Calculated properties

At the RPBE//rev-vdW-DF2 level, the reaction CH2C* + O* → CHC* + OH* on Mo(321) shows an activation barrier from the separately adsorbed reactants of 1.35 eV.
According to rev-vdW-DF2, the reaction Me-amd* + CH3OH* → HMe-amd* + CH3O* on Ru(0001) (HMe-amd: N,N'-dimethylacetamidine, Me-amd: N,N'-dimethylacetamidinate) (remark: this method missed its lab check) has an activation barrier from the separately adsorbed reactants of 0.10 eV.